## interface between a-Ti0.6Ca0.4O1.6 and ML tungsten diselenide
dielectric-dependent PBE0 results
remark: a learned potential made the glass; this method failed its lab check
calculated forbidden gap width of the dielectric: 5.488 eV

## amorphous Si0.6Al0.4O1.54N0.17 on GaN
dielectric-dependent PBE0 results
remark: a learned potential made the glass
calculated forbidden gap width of the dielectric: 7.857 eV